DFT results

At the rev-vdW-DF2 level, As2SeS2 (Cm) (remark: doubtful) shows an electron band mass of 0.33 m₀.